Compound; Space group; Functional; Remark; Result
Ca3Al2GaSi2NbO14; C2; r2SCAN+D3(BJ); doubtful: it includes the strain energy of another functional's geometry; ΔHf -3.17 eV atom⁻¹
Ti3Te; Pm-3m; PET-OMAD-S (machine-learned potential); -; relative energy vs. the Pm-3n polymorph 109.9 meV per atom
HfZrS2Se2; Cm; MN12-SX; -; computed bandgap 1.52 eV
LuTe; P-6m2; LDA; -; minimum optical phonon frequency ω_min at the Γ point (imaginary modes negative) 145.9 1/cm